Simulation summary

## clean Ru(0001) surface versus an a-InGaZnO$_4$ surface with 6.9 OH groups per nm², initial uptake of RuO4 with no inhibitor, precursor at 10 Pa
transition-state theory on optB88-vdW//r2SCAN+rVV10 (no better than guessing on published processes) results
remark: r2SCAN+rVV10 missed its lab check on sticking probabilities; first steps on ideal surfaces, not a film's selectivity; one patch of a glass that a learned potential made; the limits are for a further step that takes 1 s or no time; the slab has a lower form; this approach missed its lab check on selectivity; uptake on Ru(0001) may be too high
lower limit of log10 of the uptake rate on Ru(0001) over that on InGaZnO4 (150 °C): 8.4
lower limit of log10 of the uptake rate on Ru(0001) over that on InGaZnO4 (250 °C): 7.6
lower limit of log10 of the uptake rate on Ru(0001) over that on InGaZnO4 (350 °C): 7.0
upper limit of log10 of the uptake rate on Ru(0001) over that on InGaZnO4 (150 °C): 14.7
upper limit of log10 of the uptake rate on Ru(0001) over that on InGaZnO4 (250 °C): 12.9
upper limit of log10 of the uptake rate on Ru(0001) over that on InGaZnO4 (350 °C): 13.1